{"formula": "RhPt2Bi4", "sg": "C2/m", "case": "(001) surface, 12.1 Å film", "xc": "PET-MAD-S 1.6 (machine-learned potential)", "surface energy [J/m²]": 1.08}
{"formula": "Cd₄ZnS₄Te(100) surface", "sg": "No. 119", "case": "8.3 Å film", "xc": "LDA", "remark": "doubtful: it includes the strain energy of another functional's geometry", "surface energy [J/m²]": 0.45}
{"formula": "Hf₂NbAg(110) surface", "sg": "No. 123", "case": "7.1 Å film", "xc": "r2SCAN+D3(BJ)+SOC", "remark": "doubtful: it includes the strain energy of another functional's geometry", "surface energy [J/m²]": 2.26}
{"formula": "WRu₂Zn(110) surface", "sg": "No. 225", "case": "8.6 Å film", "xc": "PBEsol", "surface energy [J/m²]": 2.77}
{"formula": "IrRhAl₂(110) surface", "sg": "No. 225", "case": "10.5 Å film", "xc": "r2SCAN+SOC", "surface energy [J/m²]": 2.02}
{"formula": "LaY₄Se₅(112̄0) surface", "sg": "No. 166", "case": "4.0 Å film", "xc": "HSEsol", "remark": "doubtful: it includes the strain energy of another functional's geometry", "surface energy [J/m²]": 0.99}
{"formula": "SrHOI(010) surface", "sg": "No. 62", "case": "10.5 Å film", "xc": "r2SCAN+D3(BJ)", "surface energy [J/m²]": 0.60}
{"formula": "ordered LaGa₀.₈Al₀.₂(101) surface", "sg": "No. 123", "case": "14.6 Å film", "xc": "r2SCAN+SOC", "remark": "doubtful: it includes the strain energy of another functional's geometry", "surface energy [J/m²]": 1.11}
{"formula": "Fr₂Tl₃I₅(010) surface", "sg": "No. 12", "case": "7.6 Å film", "xc": "r2SCAN", "surface energy [J/m²]": 0.15}
{"formula": "YScGe₂(010) surface", "sg": "No. 26", "case": "5.6 Å film", "xc": "HSE06", "remark": "doubtful: it includes the strain energy of another functional's geometry", "surface energy [J/m²]": 1.49}
{"formula": "CaGeSeO₆(112̄0) surface", "sg": "No. 149", "case": "9.8 Å film", "xc": "r2SCAN", "surface energy [J/m²]": 1.09}
{"formula": "potassium tin tribromide(100) surface", "sg": "No. 63", "case": "4.3 Å film", "xc": "r2SCAN", "remark": "doubtful: it includes the strain energy of another functional's geometry", "surface energy [J/m²]": 0.13}
{"formula": "Ba₂Al(010) surface", "sg": "No. 12", "case": "9.1 Å film", "xc": "PBEsol", "surface energy [J/m²]": 0.33}
{"formula": "Mg3Pd", "sg": "P63/mmc", "case": "(11-20) surface, 11.5 Å film", "xc": "r2SCAN", "surface energy [J/m²]": 0.95}
{"formula": "Zn2SeTe", "sg": "I-42d", "case": "(110) surface, 18.6 Å film", "xc": "r2SCAN+rVV10", "surface energy [J/m²]": 0.49}
{"formula": "Ca₂Ni₂GaC(100) surface", "sg": "No. 71", "case": "8.0 Å film", "xc": "HSE06", "remark": "doubtful: it includes the strain energy of another functional's geometry", "surface energy [J/m²]": 1.39}